## MoS2 [P63/mmc], electron carriers
r²SCAN with spin–orbit coupling results
highest power factor over relaxation time (300 K): 23 ×10¹⁰ W/(m K² s)
highest power factor over relaxation time (600 K): 61 ×10¹⁰ W/(m K² s)
highest power factor over relaxation time (900 K): 87 ×10¹⁰ W/(m K² s)

## ordered GeTe0.5Se0.5 [Pm], electron carriers
HSE06 with spin–orbit coupling results
highest power factor over relaxation time (300 K): 5.9 ×10¹⁰ W/(m K² s)
highest power factor over relaxation time (600 K): 27 ×10¹⁰ W/(m K² s)
highest power factor over relaxation time (900 K): 64 ×10¹⁰ W/(m K² s)